DFT results

compound, space group, method, shortest Np–S distance [Å], shortest Pa–S distance [Å], shortest Cs–S distance [Å]
Cs4Pa3NpS12, Im-3m, r²SCAN+rVV10, 2.62, 2.63, 3.71